{"compound": "Hf2CuGa3", "space_group": "R-3m", "method": "r2SCAN", "volume [Å³/atom]": 16.0}
{"compound": "xenotime-type DyAsO₄", "method": "r2SCAN", "remark": "4f levels left out", "computed min. direct gap [eV]": 4.74}
{"compound": "Bi2OF4", "space_group": "C2/c", "system": "(100) surface", "method": "r2SCAN+rVV10", "remark": "about 0.9 eV less on a face of like energy", "electron affinity (semilocal DFT) [eV]": 3.08, "semi-local DFT ionization potential (IP) [eV]": 7.93}
{"compound": "Zr₂Pd₂Au", "space_group": "Cmcm, no. 63", "method": "r2SCAN", "formation energy from the elements [eV atom⁻¹]": -0.71}